Compound	Space group	Case	Functional	Remark	Result
GaAl5O9	P-3	-	r²SCAN	-	area-weighted mean surface energy from the Wulff construction 1.81 J/m2; surface area fraction of the dominant form on the equilibrium crystal shape 27 %; equilibrium morphology flatness 1.35; elongation of the Wulff shape 1; ECS sphericity 0.92; energy of formation of a 5 nm nanocrystal -2.969 eV/atom
silver(100) grown on cadmium oxide (100)	-	-	r2SCAN+rVV10	this method failed a lab check: work of separation	ideal work of separation (W_sep) 1.26 J/m2
Ti5Ga2N	I4/mmm	(103) surface	r²SCAN	-	γ_surf 2.1 J/m2
YNi2Si2	P4/nmm, no. 129	-	r²SCAN	-	formation energy from the elements -0.9 eV/atom
zinc selenide (110) grown on ceria(110)	-	-	r2SCAN+rVV10	-	ideal work of separation (W_sep) 1.11 J/m2; shortest film–substrate distance 1.96 Å; interface dipole barrier 2.37 eV
Pnnm Pd2B(101) on Fm-3m MgO(100), fit 2	-	-	r2SCAN+rVV10 with HSE06 band edges	this method failed a lab check: a barrier's change between two metals on one substrate	n-type Schottky barrier height 4.21 eV; p-type Schottky barrier height 2.49 eV
scandium contact to zinc selenide (110)	-	-	r2SCAN with HSE06 band edges	this method failed a lab check: a barrier's change between two contacts on one III–V crystal; this method failed a lab check: a barrier's change between two nitrides or other such compounds on Si or Ge	n-type Schottky barrier height 0.358 eV; p-type Schottky barrier height 1.93 eV
platinum(111) on indium monoselenide (0001) (P-6m2)	-	-	r2SCAN+rVV10 with HSE06 band edges	this method failed a lab check: a barrier's change between two metals on one substrate	n-type Schottky barrier height 0.145 eV; p-type Schottky barrier height 0.956 eV
molybdenum disilicide (110)/1L-GeSe junction	-	-	r2SCAN+rVV10	-	unrelaxed W_sep 1.40 J/m2; interlayer spacing at the contact 2.69 Å; contact work function 4.13 eV; vacuum-level shift ΔE_vac upon sheet adsorption 0.0603 eV
AlInP2(100) [zincblende (110)] grown on tetragonal barium titanate (110)	-	-	r2SCAN+rVV10	-	ideal work of separation (W_sep) 1.70 J/m2; shortest film–substrate distance 1.82 Å; interface dipole barrier 2.26 eV
hexagonal niobium nitride (10-10) on lithium hydride (100), fit 2	-	-	r2SCAN+rVV10 with HSE06 band edges	this method failed a lab check: a barrier's change between two metals on one substrate	n-type Schottky barrier height 3.52 eV; p-type Schottky barrier height 0.442 eV
monoclinic gallium oxide (100)/indium phosphide (100) heterojunction	-	-	r2SCAN+rVV10 with HSE06 band edges	-	VBM of the film relative to the substrate -3.11 eV; CBM of the film relative to the substrate -0.327 eV